DFT results

vdW-DF-cx predicts that the (110) surface of cubic CaAuBi (19.4-Å-thick slab) (remark: doubtful: it includes the strain energy of another functional's geometry) has a specific surface energy of 0.85 J/m².
r²SCAN+SOC gives a N substitutional on C (site 4 of 6) in Sn₂Si₅C₆Ge (space group R3m) (1 in every 18 substituted) a mean density of states in a window of roughly ±0.4 eV centred on EF of 0.118 states/eV per atom.